La<sub>3</sub>Co<sub>3</sub>Ga in Cmcm | r²SCAN | magnetic moment per atom: 0.00 μB per atom
CaLa3Ti4O12 in Pm | r2SCAN+U | volume: 12.2 Å³/atom